DFT results

When a surface Co atom (bonded to H and 9 Co; level with the adsorbate-free surface's top heavy atom; one of 2 alike) beside the adsorbed product of the step BH3 → BH2* + H* on adsorbate-free Co (0001) facet (adsorbed at a surface density of 1.19 × 10¹⁴ per cm²) is calculated with RPBE ΔSCF on r2SCAN+rVV10 geometries (remark: its lab check passed, but had no case like this; the product may have lower forms; about the mean of a spin-split line), the core-level Co 2p3/2 binding-energy shift (relative to the substrate's own line) is -0.13 eV.